Computed values

## amorphous In-Zn oxide (In:Zn = 1:2), O atom (bonded to 4 Zn; 3.02 Å from the defect) at an O vacancy with two H 4.3 Å away (charge 0; as two H on metals; the missing O was bonded to 4 In; the metals nearest to the vacant site are In at 2.2 Å, In at 2.7 Å, In at 2.7 Å, In at 2.9 Å and Zn at 3.0 Å)
r2SCAN results
remark: not checked against measurements; a learned potential made the glass; includes a lasting rearrangement of the glass; with the core hole its sign may differ
initial-state ΔBE(O 1s) vs. the O mean in the defect-free film: -0.04 eV
initial-state O 1s core-level binding energy shift relative to the same atom in the defect-free structure: -0.22 eV

## the aqueous oxidation of the Si-Si bond of Si(OH)3-SiH2SiH3 (a cluster model of silicon) by H2O2, 3 further explicit waters, etchant at 1 mol/L, multistep oxidation
ωB97M-V/SMD//B3LYP-D4 results
remark: this method missed its lab check
electronic energy of the reactant complex relative to the isolated reactants: -42.1 kJ mol⁻¹
E_elec rel. to isolated reactants (TS1, Si-O formation/H transfer): 11.1 kJ mol⁻¹
electronic energy of the intermediate (IM, adduct) relative to the separated-reactant asymptote: 3.8 kJ mol⁻¹
ΔE_el of the second saddle point vs. separated reactants, Si-O forms, Si-Si breaks, O-O breaks and H transfer: 43.0 kJ mol⁻¹
electronic energy change from the isolated reactants to the product complex: -590.3 kJ mol⁻¹

## H-terminated Si(110) (one H per surface Si atom), etch step Cl2(g) → Cl (held as an anion, near the surface but with no covalent bond to it) + Cl (on the site's neighbour Si), with the surface's Si-Si parted, and Si-H formed (the first reaction of Cl2 near the Si-Si chain bond of (*Si)(*SiH)2SiH), 1.25 nm² cell
transition-state theory on HSE06-D3(BJ)//r²SCAN+rVV10 results
remark: r2SCAN+rVV10 missed its lab check on barriers; a lower path may exist; another bond may react more easily; the path was followed in a higher electronic state
log10 reaction rate (s⁻¹ per free site, from gas, 1 Torr, 25 °C): -10.5
log10 reaction rate (s⁻¹ per free site, from gas, 1 Torr, 250 °C): -4.5
log10 reaction rate (s⁻¹ per free site, from gas, 1 Torr, 600 °C): -1.1
common logarithm of the rate coefficient in s⁻¹ for crossing the barrier from the adsorbed state at 25 °C: -3.5
common logarithm of the rate coefficient in s⁻¹ for crossing the barrier from the adsorbed state at 250 °C: 3.6

## a single W adatom on two layers of pseudomorphic Pd on Mo(110)
r²SCAN+rVV10 results
remark: a lower site may have been missed; the added element's arrangement is assumed
minimum adatom–Pd distance at the TS of the lowest-barrier hop: 2.30 angstrom
h_TS of the easiest hop (zero at the clean surface's outermost atom): 0.70 angstrom
Bader charge in the transition state (TS) of the easiest hop: 1.02 e
size of the adatom's Hirshfeld spin moment at the activated state of the easiest hop: 0.80 μB

## amorphous multicomponent oxide with In, Ga and Zn cations in a mole ratio of 5:1:6, O atom (bonded to 3 In and 1 Zn; 3.97 Å from the defect) at interstitial H (charge +1; as a hydroxyl; nearest metals Ga at 2.6 Å, In at 2.7 Å, In at 2.8 Å, In at 2.9 Å and Zn at 3.3 Å)
LAK on r²SCAN geometries results
remark: such values missed their lab check; a learned potential made the glass
¹⁷O quadrupole coupling constant (C_Q): 3.31 MHz

## Sb_4 on clean rutile TiO2(110), lowest form found, unreacted with the surface
rev-vdW-DF2 results
remark: the same calculation in r2SCAN+rVV10 missed its lab check; depends on the slab's thickness
energy gain per atom on clustering of isolated adatoms (positive if clustering is favourable): 1.02 eV
E_detach (one atom to an isolated adatom): 1.21 eV
binding energy per atom relative to free atoms (positive = bound): 2.60 eV
E_frag (2 + 2 atoms, fragments adsorbed): 1.87 eV

## amorphous SiO2 with 4.1 OH per nm², band of the bend of OH bonded to Si (the lower in wavenumber of 2 such; 2 modes per cell) at the reacting site after the step O-H* + SiMe3(OEt) → O-SiMe2(OEt)* + CH4, 1.5 nm² cell
PBEsol results
remark: not checked against measurements; one small patch, and a learned potential made the glass; the product may have lower forms
infrared intensity I_⊥ (per cell, field perpendicular to the surface plane): 33 km/mol

## OH-terminated m-HfO2(001) (7.6 bridging OH nm⁻²), surface Hf atom (bonded to 6 O, and to Br of the adsorbate; 1.1 Å below the adsorbate-free surface's top heavy atom) beside reacted HBr (split into Br (on Hf) and H (on O)), coverage 0.95 per nm²
r²SCAN ΔSCF on r²SCAN+rVV10 geometries results
remark: its lab check passed, but had no case like this; its calibration, in a metal, may not carry over; other products may be lower; less sure for a transition metal in a compound
Hf 4f7/2 BE (vs. E_vac of the adsorbate-free surface, one-point calibration to experiment): 21.72 eV